Calculated properties

Within rigid-ion Morse (force field), Sr2ZrSnO6 (Fm-3m) is found to have an E − E(P4/mbm) of 7.95 meV atom⁻¹.

tetragonal strontium magnesium tungstate was studied in GGA-PBEsol, where its E − E(P4/mbm) equals -184.1 meV atom⁻¹.

Within PET-MAD-S 1.6 (machine-learned potential), RbAlF$_{4}$ (rubidium tetrafluoroaluminate) (P4/mmm) is found to have an E − E(P4/mbm) of 3.86 meV atom⁻¹.

Within r²SCAN, cubic strontium hafnium oxide is found to have an E − E(P4/mbm) of 19.67 meV atom⁻¹.

Within MACE-MPA-0 (machine-learned potential), tetragonal SrTiO3 (I4/mcm) is found to have an E − E(P4/mbm) of -0.62 meV atom⁻¹.